Computed values

According to r²SCAN, O<sub>4</sub>SrTl<sub>2</sub> (space group Pnma, No. 62) (partner: Pt(111)) has a W<sub>adh</sub> with Pt(111) (DFT, r²SCAN) of 1.90 J/m2, a ratio of work of adhesion to work of cohesion for the interface with Pt(111) (DFT-r2SCAN) of 0.56 and an interface energy γ<sub>int</sub> with the (111) face of platinum from r²SCAN of 0.79 J/m2. At the r²SCAN level, Sr2GaSbO6 (space group I4/m) (partner: Pt(111)) shows a W<sub>adh</sub> with Pt(111) (DFT, r²SCAN) of 1.11 J/m2, a ratio of work of adhesion to work of cohesion for the interface with Pt(111) (DFT-r2SCAN) of 0.33 and an interface energy γ<sub>int</sub> with the (111) face of platinum from r²SCAN of 1.98 J/m2. According to r²SCAN, O<sub>19</sub>Zn<sub>20</sub> (space group Pm, No. 6) (partner: Pt(111)) has a W<sub>adh</sub> with Pt(111) (DFT, r²SCAN) of 1.35 J/m2.